{"formula": "LaAlCl6", "sg": "Fm-3m", "xc": "PET-MAD-S 1.6 (machine-learned potential)", "v_L (polycrystal) [km s⁻¹]": 5.113, "transverse sound velocity v_t of the polycrystalline aggregate [km s⁻¹]": 2.456, "θ_D from elastic constants [K]": 256.0}
{"formula": "SrCu2", "sg": "Fd-3m", "xc": "SevenNet-l3i5 (machine-learned potential)", "v_L (polycrystal) [km s⁻¹]": 3.809, "transverse sound velocity v_t of the polycrystalline aggregate [km s⁻¹]": 1.968, "θ_D from elastic constants [K]": 243.7}
{"formula": "In₄GaZnLa₆", "sg": "I4/mmm, no. 139", "xc": "DFT-PBEsol", "v_L (polycrystal) [km s⁻¹]": 3.458, "transverse sound velocity v_t of the polycrystalline aggregate [km s⁻¹]": 1.800, "θ_D from elastic constants [K]": 197.3}
{"formula": "InV₃", "sg": "Pm-3n, no. 223", "xc": "MACE-MPA-0 (machine-learned potential)", "remark": "doubtful: the cell is unstable against strain in DFT", "v_L (polycrystal) [km s⁻¹]": 5.143, "transverse sound velocity v_t of the polycrystalline aggregate [km s⁻¹]": 2.089, "θ_D from elastic constants [K]": 283.8}
{"formula": "WZrN", "sg": "Imma, no. 74", "xc": "DFT-PBEsol", "v_L (polycrystal) [km s⁻¹]": 5.833, "transverse sound velocity v_t of the polycrystalline aggregate [km s⁻¹]": 3.116, "θ_D from elastic constants [K]": 437.6}
{"formula": "TiYB₄", "sg": "Pmmm, no. 47", "xc": "DFT-r2SCAN", "v_L (polycrystal) [km s⁻¹]": 9.542, "transverse sound velocity v_t of the polycrystalline aggregate [km s⁻¹]": 6.109, "θ_D from elastic constants [K]": 916.4}
{"formula": "Zn₄Pd₂LaCa₃", "sg": "C2, no. 5", "xc": "DFT-PBEsol", "v_L (polycrystal) [km s⁻¹]": 3.990, "transverse sound velocity v_t of the polycrystalline aggregate [km s⁻¹]": 2.067, "θ_D from elastic constants [K]": 248.0}
{"formula": "Au₆Nb₂Ta", "sg": "R-3m, no. 166", "xc": "DFT-HSE06", "v_L (polycrystal) [km s⁻¹]": 4.223, "transverse sound velocity v_t of the polycrystalline aggregate [km s⁻¹]": 2.102, "θ_D from elastic constants [K]": 272.7}
{"formula": "LiYAuAl", "sg": "F-43m", "xc": "vdW-DF", "v_L (polycrystal) [km s⁻¹]": 4.273, "transverse sound velocity v_t of the polycrystalline aggregate [km s⁻¹]": 2.261, "θ_D from elastic constants [K]": 280.4}
{"formula": "Ba4Tl3InBi2As2", "sg": "Cm", "xc": "DFT-PBEsol", "v_L (polycrystal) [km s⁻¹]": 2.736, "transverse sound velocity v_t of the polycrystalline aggregate [km s⁻¹]": 1.509, "θ_D from elastic constants [K]": 152.2}
{"formula": "Cu₂ZnCoMg₂", "sg": "C2/m, no. 12", "xc": "DFT-HSE06", "v_L (polycrystal) [km s⁻¹]": 5.131, "transverse sound velocity v_t of the polycrystalline aggregate [km s⁻¹]": 2.682, "θ_D from elastic constants [K]": 367.4}
{"formula": "Ta3Pt", "sg": "Pm-3n", "xc": "MACE-MPA-0 (machine-learned potential)", "v_L (polycrystal) [km s⁻¹]": 4.981, "transverse sound velocity v_t of the polycrystalline aggregate [km s⁻¹]": 2.421, "θ_D from elastic constants [K]": 314.5}
{"formula": "Ag₂CuAu₃", "sg": "C2/m, no. 12", "xc": "DFT-PBEsol", "v_L (polycrystal) [km s⁻¹]": 3.626, "transverse sound velocity v_t of the polycrystalline aggregate [km s⁻¹]": 1.486, "θ_D from elastic constants [K]": 198.8}
{"formula": "PtNb₃Ta", "sg": "Cmmm, no. 65", "xc": "DFT-PBEsol", "v_L (polycrystal) [km s⁻¹]": 4.695, "transverse sound velocity v_t of the polycrystalline aggregate [km s⁻¹]": 2.078, "θ_D from elastic constants [K]": 271.8}
{"formula": "V₄Ni₅ZnO₁₆", "sg": "C2/m, no. 12", "xc": "DFT-PBEsol", "v_L (polycrystal) [km s⁻¹]": 6.761, "transverse sound velocity v_t of the polycrystalline aggregate [km s⁻¹]": 3.575, "θ_D from elastic constants [K]": 545.1}
{"formula": "HfAg₃NaS₄", "sg": "P-43m, no. 215", "xc": "MACE-MPA-0+D3(BJ) (machine-learned potential)", "v_L (polycrystal) [km s⁻¹]": 3.256, "transverse sound velocity v_t of the polycrystalline aggregate [km s⁻¹]": 1.608, "θ_D from elastic constants [K]": 185.0}